Compound  Method  Remark  Result
the reaction SiI(CH3)3* → SiI(CH3)2* + CH3* on Mo(110)  rev-vdW-DF2  this method missed its lab check; the path may rise further; only an estimate, as no saddle converged; further bonds break past the saddle; the top lies below the separated reactants or products  E_a from the adsorbed reactant 0.34 eV; E_a,app (from the gas-phase reactant) -0.80 eV
surface reaction cyclo[C(CHCH3)CHCHCHCHCH](ads) → cyclo[C(CHCH2)CHCHCHCHCH](ads) + H(ads) on Ru(0001)  RPBE//rev-vdW-DF2  -  E_a from the adsorbed reactant 0.84 eV
dissociation of adsorbed Ir(CO) into Ir* and CO* on Ir(111)  rev-vdW-DF2  this method missed its lab check  E_a from the adsorbed reactant 0.48 eV
CH3CH2C(O)CHCHCHCH* → CH3CHC(O)CHCHCHCH* + H* on Rh(111)  r2SCAN+rVV10//rev-vdW-DF2  the same calculation in rev-vdW-DF2 missed its lab check; the slab's lower magnetic state isn't used  E_a from the adsorbed reactant 0.28 eV
reaction CCCC* → CCC* + C* on Si-terminated C54-TiSi2(111)  RPBE//rev-vdW-DF2  the surface itself rearranges  E_a from the adsorbed reactant 1.15 eV